Simulation summary

YSc2In2N5 (Imm2, No. 44), -0.5% strain applied along the [100] axis | SevenNet-l3i5 (machine-learned potential) | E(ε) − E(0) 0.261 meV atom⁻¹ | stress along the uniaxial loading direction (positive for tension) -1.310 GPa
Li2Pt5Zn5 (Cmm2, No. 35), -0.5% isotropic strain within the (001) plane | PET-MAD-S 1.6 (machine-learned potential) | E(ε) − E(0) 0.541 meV atom⁻¹ | average in-plane normal stress (+ tensile, − compressive) -1.008 GPa
In2GaAlO6 (R3, No. 146), +2% [0001] uniaxial strain, lateral dimensions fixed | SevenNet-l3i5 (machine-learned potential) | E(ε) − E(0) 3.089 meV atom⁻¹ | stress along the uniaxial loading direction (positive for tension) 4.442 GPa
In2GaAlSe6 (R3), +2% uniaxial strain along [0001] | GGA-PBE | E(ε) − E(0) 2.343 meV atom⁻¹ | stress along the uniaxial loading direction (positive for tension) 1.598 GPa
ε-iron monosilicide, +2% biaxial strain parallel to (111), zero out-of-plane strain | PET-MAD-S 1.6 (machine-learned potential) | E(ε) − E(0) 13.54 meV atom⁻¹ | average in-plane normal stress (+ tensile, − compressive) 9.541 GPa
GaAlSb2 (P-4m2), -3% biaxial strain in the (001) plane, other dimensions held | GGA-PBE | E(ε) − E(0) 20.20 meV atom⁻¹ | average in-plane normal stress (+ tensile, − compressive) -3.767 GPa
ordered Si0.5Ge0.5 (Cm, No. 8), +1.6% isotropic strain within the (001) plane | Tersoff (force field) | E(ε) − E(0) 6.637 meV atom⁻¹ | average in-plane normal stress (+ tensile, − compressive) 3.047 GPa
SrCaTi2O6 (P4mm, No. 99), +3.6% biaxial strain parallel to (001), zero out-of-plane strain | rigid-ion Morse (force field) (remark: doubtful) | E(ε) − E(0) 33.14 meV atom⁻¹ | average in-plane normal stress (+ tensile, − compressive) 11.38 GPa
wurtzite zinc(II) selenide (P6_3mc, No. 186), -1.2% isotropic strain within the (10-10) plane | PET-OMAD-S (machine-learned potential) | E(ε) − E(0) 2.362 meV atom⁻¹ | average in-plane normal stress (+ tensile, − compressive) -1.401 GPa
TaNbO5 (P2/m, No. 10), +2.4% isotropic strain within the (001) plane | PET-MAD-S 1.6 (machine-learned potential) | E(ε) − E(0) 2.910 meV atom⁻¹ | average in-plane normal stress (+ tensile, − compressive) 1.149 GPa
TiSn2Si3O12 (P2, No. 3), +1% isotropic strain within the (100) plane | PET-MAD-S 1.6 (machine-learned potential) | E(ε) − E(0) 0.465 meV atom⁻¹ | average in-plane normal stress (+ tensile, − compressive) 0.500 GPa
Sn5Ge5Si2 (Cm, No. 8), under +5.4% shear between [100] and [010] | PET-OMat-S (machine-learned potential) | E(ε) − E(0) 9.531 meV atom⁻¹ | stress in shear 2.006 GPa
V4Zn5 (I4/mmm, No. 139), +1.6% isotropic strain within the (001) plane | MACE-MPA-0 (machine-learned potential) | E(ε) − E(0) 2.386 meV atom⁻¹ | average in-plane normal stress (+ tensile, − compressive) 1.734 GPa
BaBiO2Cl (Cmcm, No. 63), -2% isotropic strain within the (001) plane | PET-OMat-S (machine-learned potential) | E(ε) − E(0) 4.542 meV atom⁻¹ | average in-plane normal stress (+ tensile, − compressive) -1.609 GPa
CsLuS2O8 (C2/m, No. 12), +0.5% isotropic strain within the (100) plane | MACE-MPA-0+D3(BJ) (machine-learned potential) | E(ε) − E(0) 0.163 meV atom⁻¹ | average in-plane normal stress (+ tensile, − compressive) 0.284 GPa
LiMnO2 (Fddd), -2.25% biaxial strain in the (001) plane, other dimensions held | SevenNet-0 (machine-learned potential) | E(ε) − E(0) 9.681 meV atom⁻¹ | average in-plane normal stress (+ tensile, − compressive) -7.636 GPa